First-principles data

Crystal, System, Method, Remark, Total-energy change from separated reactants to separated products [eV]
a Ge dangling bond (backed by three Ge) near the interface of GeO2 on Ge(111), "0.9 Å into the Ge from interface 2, total charge 0, reaction: Ge• + H2 → Ge-H + H", r²SCAN, one path at one site in one model; not checked against measurements, 1.54